First-principles data

DFT-PBEsol gives a nanosheet of S5 Se1 W3 (uniaxial Δa/a0 = +1.5%, with a the shortest lattice vector) a hole conductivity effective mass (directional harmonic mean) of 0.413 mₑ, an E(ε) − E(0) of 2.658 meV atom⁻¹ and a uniaxial stress as force per unit width (positive for tension) of 2.037 N/m. DFT-PBE predicts that ilmenite-type magnesium metasilicate ((0001) plane strained biaxially by -1%) has a calculated direct band gap of 6.100 eV. In experiments on unstrained MgSiO3 (enstatite, Pbca), the band gap is 8.8 eV (300 K, normal-incidence specular reflectance). DFT-PBEsol gives ordered AlP₀.₅As₀.₅ (No. 160) ((0001) plane strained biaxially by +1.2%) an a-axis lattice constant of 3.989 Å, a lattice parameter c of 19.19 Å, a ρ_calc of 3.012 g/cc, a nearest-neighbor distance averaged over all atoms of 2.403 Å, a minimum first-shell distance around P of 2.372 Å and a first-shell P bond distance (max.) of 2.415 Å. MACE-MPA-0 (machine-learned potential) gives ordered Sn₀.₅Ge₀.₅ (No. 186) a volume per atom of 28.6 A^3/atom.